We ran r2SCAN on a (101)-oriented surface of tetragonal SrNi4Sn2 (I4/mcm) (t_film = 5.5 Å) and found that its mean distance to the nearest neighbour is 2.499 Å, its distance between the film's outermost nuclei is 4.450 Å and its shortest distance between two atoms is 2.301 Å.
We ran PBEsol on a (001)-oriented surface of tetragonal UGeO4 (I4_1/a) (t_film = 8.2 Å) and found that its mean distance to the nearest neighbour is 1.862 Å, its distance between the film's outermost nuclei is 7.197 Å and its shortest distance between two atoms is 1.770 Å.
When the (100) surface of Fe2Pd8Sb (C2/m) (6.7 Å film) is calculated with PBEsol, the mean distance to the nearest neighbour is 2.537 Å, the distance between the film's outermost nuclei is 5.339 Å and the shortest distance between two atoms is 2.460 Å.
We ran r2SCAN on a (110)-oriented surface of beta-PtO2 (t_film = 12.7 Å) and found that its mean distance to the nearest neighbour is 1.996 Å, its distance between the film's outermost nuclei is 12.13 Å and its shortest distance between two atoms is 1.984 Å.
When the (010) surface of La4Br5Cl (C2/m) (8.0 Å film) is calculated with r2SCAN, the mean distance to the nearest neighbour is 2.908 Å, the distance between the film's outermost nuclei is 6.500 Å and the shortest distance between two atoms is 2.739 Å.
When a thin (001)-oriented layer of Nb2W (around 10 angstroms thick, outermost niobium swapped out for molybdenum) is calculated with PBEsol, the mean distance to the nearest neighbour is 2.697 Å, the height between the outermost atoms is 7.680 Å and the distance from a replaced site to the nearest atom of the rest of the film is 2.645 Å.
When a (101)-oriented surface of tetragonal CsRu2As2 (I4/mmm) (t_film = 11.6 Å) is calculated with r2SCAN, the mean distance to the nearest neighbour is 2.648 Å, the distance between the film's outermost nuclei is 10.46 Å and the shortest distance between two atoms is 2.354 Å.
When a (100)-oriented surface of tetragonal Ti2IrGe2 (P4/mnc) (t_film = 12.8 Å) is calculated with r2SCAN, the mean distance to the nearest neighbour is 2.527 Å, the distance between the film's outermost nuclei is 11.85 Å and the shortest distance between two atoms is 2.454 Å.
We ran HSE06 on the (10-10) surface of Sc2S3 (R-3c) (3.7 Å film) and found that its mean distance to the nearest neighbour is 2.459 Å, its distance between the film's outermost nuclei is 2.949 Å and its shortest distance between two atoms is 2.416 Å.
We ran r2SCAN on a (11-20)-oriented surface of hexagonal CaNiSi2 (P6_3/mmc) (t_film = 9.6 Å) and found that its mean distance to the nearest neighbour is 2.468 Å, its distance between the film's outermost nuclei is 7.927 Å and its shortest distance between two atoms is 2.247 Å.
We ran HSE06 on a (11-20)-oriented surface of rhombohedral MgPbS2 (R-3m) (t_film = 7.8 Å) and found that its mean distance to the nearest neighbour is 2.505 Å, its distance between the film's outermost nuclei is 6.731 Å and its shortest distance between two atoms is 2.422 Å.
We ran r2SCAN on a (11-20)-oriented surface of rhombohedral SrSn2As2 (R-3m) (t_film = 6.3 Å) and found that its mean distance to the nearest neighbour is 2.733 Å, its distance between the film's outermost nuclei is 4.227 Å and its shortest distance between two atoms is 2.642 Å.
We ran PBEsol on a thin (001)-oriented layer of Pd2Au5Ag2 (around 8 Å in thickness, indices relative to the ordered structure's axes, outermost Au exchanged for Cu) and found that its mean distance to the nearest neighbour is 2.588 Å, its height between the outermost atoms is 6.244 Å and its distance from a replaced site to the nearest atom of the rest of the film is 2.485 Å.
We ran r2SCAN on the (101) surface of Rh5Zn4Si (P4/mmm) (8.7 Å film) and found that its mean distance to the nearest neighbour is 2.475 Å, its distance between the film's outermost nuclei is 8.020 Å and its shortest distance between two atoms is 2.298 Å.
When a (001)-oriented surface of tetragonal Ru5Pt4 (I4/mmm) (t_film = 7.6 Å) is calculated with r2SCAN, the mean distance to the nearest neighbour is 2.561 Å, the distance between the film's outermost nuclei is 5.746 Å and the shortest distance between two atoms is 2.496 Å.
We ran r2SCAN on a (100)-oriented surface of tetragonal SrCu2As2 (P4/nmm) (t_film = 8.5 Å) and found that its mean distance to the nearest neighbour is 2.574 Å, its distance between the film's outermost nuclei is 6.986 Å and its shortest distance between two atoms is 2.378 Å.
We ran r2SCAN on a (110)-oriented surface of cubic RuCoGa2 (Fm-3m) (t_film = 8.3 Å) and found that its mean distance to the nearest neighbour is 2.492 Å, its distance between the film's outermost nuclei is 6.421 Å and its shortest distance between two atoms is 2.446 Å.
We ran r2SCAN on the (11-20) surface of Ba2Rh (P-3m1) (4.4 Å film) and found that its mean distance to the nearest neighbour is 2.841 Å, its distance between the film's outermost nuclei is 3.968 Å and its shortest distance between two atoms is 2.709 Å.
We ran r2SCAN on a (100)-oriented surface of tetragonal MnPd2Ga (I4/mmm) (t_film = 7.9 Å) and found that its mean distance to the nearest neighbour is 2.625 Å, its distance between the film's outermost nuclei is 6.238 Å and its shortest distance between two atoms is 2.579 Å.
When a thin (100)-oriented layer of LaAg2Zn2 (around 8 Å in thickness, indices relative to the ordered structure's axes, outermost Ag exchanged for Cu) is calculated with PBEsol, the mean distance to the nearest neighbour is 2.620 Å, the height between the outermost atoms is 6.379 Å and the distance from a replaced site to the nearest atom of the rest of the film is 2.435 Å.
We ran r2SCAN on the (110) surface of IrCuAl2 (Cmme) (6.4 Å film) and found that its mean distance to the nearest neighbour is 2.511 Å, its distance between the film's outermost nuclei is 4.542 Å and its shortest distance between two atoms is 2.461 Å.
We ran r2SCAN on a (100)-oriented surface of orthorhombic VCoNi2Si5 (Imm2) (t_film = 3.8 Å) and found that its mean distance to the nearest neighbour is 2.234 Å, its distance between the film's outermost nuclei is 2.450 Å and its shortest distance between two atoms is 2.082 Å.
We ran r2SCAN on a (10-10)-oriented surface of hexagonal Na3P (t_film = 17.1 Å) and found that its mean distance to the nearest neighbour is 2.777 Å, its distance between the film's outermost nuclei is 16.05 Å and its shortest distance between two atoms is 2.596 Å.
When a (100)-oriented surface of monoclinic KGdPdO3 (C2/m) (t_film = 12.5 Å) is calculated with PBEsol, the mean distance to the nearest neighbour is 2.166 Å, the distance between the film's outermost nuclei is 10.45 Å and the shortest distance between two atoms is 1.955 Å.
We ran r2SCAN on a (110)-oriented surface of cubic TaW (Fd-3m) (t_film = 9.1 Å) and found that its mean distance to the nearest neighbour is 2.715 Å, its distance between the film's outermost nuclei is 6.882 Å and its shortest distance between two atoms is 2.687 Å.
When the (110) surface of TiNb2Mo (F-43m) (6.8 Å film) is calculated with r2SCAN, the mean distance to the nearest neighbour is 2.727 Å, the distance between the film's outermost nuclei is 4.667 Å and the shortest distance between two atoms is 2.694 Å.
We ran r2SCAN on a (11-20)-oriented surface of rhombohedral Au3Cu (R-3m) (t_film = 8.5 Å) and found that its mean distance to the nearest neighbour is 2.638 Å, its distance between the film's outermost nuclei is 7.053 Å and its shortest distance between two atoms is 2.526 Å.
When the (100) surface of ZrRhAg2 (I4/mmm) (3.8 Å film) is calculated with r2SCAN, the mean distance to the nearest neighbour is 2.644 Å, the distance between the film's outermost nuclei is 2.031 Å and the shortest distance between two atoms is 2.483 Å.
We ran r2SCAN on a (11-20)-oriented surface of rhombohedral WSiC2 (R3m) (t_film = 6.2 Å) and found that its mean distance to the nearest neighbour is 1.874 Å, its distance between the film's outermost nuclei is 4.876 Å and its shortest distance between two atoms is 1.792 Å.
When a (001)-oriented surface of orthorhombic PdAu2Al6 (Immm) (t_film = 19.0 Å) is calculated with r2SCAN, the mean distance to the nearest neighbour is 2.552 Å, the distance between the film's outermost nuclei is 16.76 Å and the shortest distance between two atoms is 2.516 Å.
We ran PBEsol on a thin (110)-oriented layer of TiTaWAl (around 12 angstroms thick, outermost aluminum swapped out for copper) and found that its mean distance to the nearest neighbour is 2.657 Å, its height between the outermost atoms is 9.086 Å and its distance from a replaced site to the nearest atom of the rest of the film is 2.596 Å.
We ran PBEsol on a (010) film of Y2Ni2Sn (about 11 Å thick, with Pd for the outermost Ni) and found that its mean distance to the nearest neighbour is 2.637 Å, its height between the outermost atoms is 10.62 Å and its distance from a replaced site to the nearest atom of the rest of the film is 2.397 Å.